DFT results

[DFT-HSE06] substitutional carbon (C_O) with additional hydrogen near the a-HfO2/a-InGa3Zn2O8 heterointerface, z = 0.1 Å into amorphous HfO2, with z = 0 at interface 1 (remark: one site in one model; includes a wider rearrangement of the stack; the passivant doesn't stay bonded at the defect; not checked against measurements): H binding energy with E_F at the valence band edge of a-InGa3Zn2O8 (free-atom reference, positive = bound) = 4.96 eV, energy gain on capture of a free H atom (positive if bound), Fermi level at the centre of the a-InGa3Zn2O8 gap = 3.53 eV, binding energy E_b referenced to an isolated H atom, positive for a bound state, for the Fermi level at the conduction band minimum of amorphous InGa3Zn2O8 = 2.10 eV
[DFT-r2SCAN] an O vacancy with added H near the interface of HfO2/SiO2 on Si(001) (model 2), 0.8 Å into the amorphous SiO2 from interface 1, the upper (001) face of Si against SiO2 (remark: one site in one model; not checked against measurements): binding energy E_b with respect to a free H atom (E_F at the Si VBM, E_b > 0 if bound) = 1.58 eV
[DFT-r2SCAN] Fe on Ga's site with added H near the interface of Si3N4 on the polar faces of GaN, 3.2 Å deep in GaN, interface 1, Ga-face (0001) GaN/Si3N4 (remark: one site in one model; its depth differs with its charge; not checked against measurements): E_bind of H (isolated-atom reference, positive = stable against loss of the atom), same charge 0 with and without the atom = 2.22 eV, E_bind of H (isolated-atom reference, positive = stable against loss of the atom), same charge -1 with and without the atom = 1.32 eV, energy released on binding a free H atom with the Fermi level in the middle of the GaN band gap = 2.22 eV, E_bind(H) (isolated-atom reference, exothermic positive, E_F = E_CBM of GaN) = 2.07 eV
[DFT-HSE06] O-deficient site (V_O) with added H close to the a-Al2O3/a-InGaZnO4 interface, z = 2.0 Å into amorphous Al2O3, with z = 0 at interface 1 (remark: one site in one model; the defect moves or rebonds away from this site; a lower structure may be missing; the passivant doesn't stay bonded at the defect; its depth differs with its charge; not checked against measurements): E_bind of H (isolated-atom reference, positive = stable against loss of the atom), same charge +2 with and without the atom = 0.84 eV